Computed values

TaMoN (P4/nmm) by r2SCAN → mean density of states in a window of roughly ±0.4 eV centred on E$_F$ 0.263 states/eV per atom
ordered PbSe$_{0.4}$Te$_{0.6}$ (I4/mmm), (100) slab, 4.5 Å film by PBEsol → conduction band minimum below the vacuum level 3.54 eV
Co$_3$Pd$_2$Ni$_3$ (R3m) by PET-OMat-S (machine-learned potential) → formation energy 0.07 eV/atom
PdCuP2O7 (C2) by r2SCAN (remark: not the ground state) → mean density of states in a window of roughly ±0.4 eV centred on E$_F$ 0.109 states/eV per atom, spin polarisation of the electronic states near the Fermi level -11.74 %, maximum site-projected spin moment 0.730 Bohr magnetons
Mn$_6$ZnGeN$_2$ (P4/mmm), neutral point defect Zn$_\text{Ge}$, 40-atom cell by HSEsol → total spin moment m$_s$ of the cell 87.69 Bohr magnetons, maximum site-projected spin moment 3.535 Bohr magnetons
BaInAlTe$_4$ (P4/nbm) by PBEsol → incompressibility 23 GPa
Ti2WRu (P4/mmm), (110) surface, 10.9 Å film by optB88-vdW → vacuum work function 4.61 eV
LaNi$_3$Zn$_2$, (110)-oriented film, about 12 Å thick (on the ordered crystal's own axes), with Cu for the outermost Ni by HSE12 → mean density of states in a window of roughly ±0.2 eV centred on E$_F$ 0.244 states/eV per atom
Hf$_2$Ir (I4/mmm), (001) slab, 15.6 Å film by MACE-MPA-0 (machine-learned potential) → surface energy 1.75 J m-2
ordered Sn$_{0.5}$Ge$_{0.5}$ (P6$_3$/mmc) by LDA → mean atomic volume 27.2 Å^3/atom
kawazulite (Bi$_2$Te$_2$Se), point defect Na$_\text{Bi}$, 1 in 14 by r2SCAN+rVV10 → a-axis lattice constant 4.289 Å, c 30.41 Å, average distance from the dopant site to its 6 nearest neighbors 3.087 Å, relative change in volume per atom -2.081 %
BSe (Fmm2), nanosheet, 3 layers by rVV10 → cleavage energy 0.36 J m-2